gas-phase reaction Si(OtBu)4 → Si(OtBu)3 + OtBu | PBE0-D3(BJ) | Si-O internuclear distance to the outgoing ligand in the undissociated reactant: 1.625 angstrom | Wiberg-Mayer bond order to the leaving group (total): 0.78 | relaxed force constant (1/compliance constant) of the scissile bond: 480 N/m | net charge on the dissociating ligand in the undissociated reactant from Bader analysis: -0.82 e | vertical electronic dissociation energy (unrelaxed fragments): 524 kJ mol⁻¹
gas-phase reaction SiCl3(OtBu) → SiCl3 + OtBu | PBE0-D3(BJ) | Si-O internuclear distance to the outgoing ligand in the undissociated reactant: 1.596 angstrom | Wiberg-Mayer bond order to the leaving group (total): 0.84 | relaxed force constant (1/compliance constant) of the scissile bond: 537 N/m | net charge on the dissociating ligand in the undissociated reactant from Bader analysis: -0.79 e | vertical electronic dissociation energy (unrelaxed fragments): 486 kJ mol⁻¹
gas-phase reaction Si(OH)(OMe)3 → Si(OMe)3 + OH | PBE0-D3(BJ) | Si-O internuclear distance to the outgoing ligand in the undissociated reactant: 1.632 angstrom | Wiberg-Mayer bond order to the leaving group (total): 0.78 | relaxed force constant (1/compliance constant) of the scissile bond: 491 N/m | net charge on the dissociating ligand in the undissociated reactant from Bader analysis: -0.82 e | vertical electronic dissociation energy (unrelaxed fragments): 568 kJ mol⁻¹
gas-phase reaction SiCl2(OH)2 → SiCl2(OH) + OH | PBE0-D3(BJ) | Si-O internuclear distance to the outgoing ligand in the undissociated reactant: 1.614 angstrom | Wiberg-Mayer bond order to the leaving group (total): 0.81 | relaxed force constant (1/compliance constant) of the scissile bond: 528 N/m | net charge on the dissociating ligand in the undissociated reactant from Bader analysis: -0.80 e | vertical electronic dissociation energy (unrelaxed fragments): 544 kJ mol⁻¹
gas-phase reaction Si(NEtMe)(OMe)3 → Si(NEtMe)(OMe)2 + OMe | PBE0-D3(BJ) | Si-O internuclear distance to the outgoing ligand in the undissociated reactant: 1.637 angstrom | Wiberg-Mayer bond order to the leaving group (total): 0.75 | relaxed force constant (1/compliance constant) of the scissile bond: 466 N/m | net charge on the dissociating ligand in the undissociated reactant from Bader analysis: -0.83 e | vertical electronic dissociation energy (unrelaxed fragments): 510 kJ mol⁻¹
gas-phase reaction SiMe3(OEt) → SiMe3 + OEt | PBE0-D3(BJ) | Si-O internuclear distance to the outgoing ligand in the undissociated reactant: 1.655 angstrom | Wiberg-Mayer bond order to the leaving group (total): 0.77 | relaxed force constant (1/compliance constant) of the scissile bond: 434 N/m | net charge on the dissociating ligand in the undissociated reactant from Bader analysis: -0.83 e | vertical electronic dissociation energy (unrelaxed fragments): 486 kJ mol⁻¹
gas-phase reaction Si(NMe2)3(OCH2CF3) → Si(NMe2)3 + OCH2CF3 | PBE0-D3(BJ) | Si-O internuclear distance to the outgoing ligand in the undissociated reactant: 1.663 angstrom | Wiberg-Mayer bond order to the leaving group (total): 0.69 | relaxed force constant (1/compliance constant) of the scissile bond: 404 N/m | net charge on the dissociating ligand in the undissociated reactant from Bader analysis: -0.85 e | vertical electronic dissociation energy (unrelaxed fragments): 516 kJ mol⁻¹
gas-phase reaction Si(NMe2)3(OSiMe3) → Si(NMe2)3 + OSiMe3 | PBE0-D3(BJ) | Si-O internuclear distance to the outgoing ligand in the undissociated reactant: 1.634 angstrom | Wiberg-Mayer bond order to the leaving group (total): 0.75 | relaxed force constant (1/compliance constant) of the scissile bond: 462 N/m | net charge on the dissociating ligand in the undissociated reactant from Bader analysis: -0.83 e | vertical electronic dissociation energy (unrelaxed fragments): 582 kJ mol⁻¹